Computed values

compound	symmetry	system	functional	nearest-neighbour B–S distance, charge state +5 [Å]	magnitude of the B displacement from its lattice site for defect charge +5 [Å]	nearest-neighbour B–S distance, charge state +3 [Å]	magnitude of the B displacement from its lattice site for defect charge +3 [Å]	nearest-neighbour B–S distance, charge state +1 [Å]	magnitude of the B displacement from its lattice site for defect charge +1 [Å]
1T-hafnium disulfide	P-3m1	point defect B_S	DD-RSH-CAM	1.82	2.90	1.93	2.30	1.92	1.97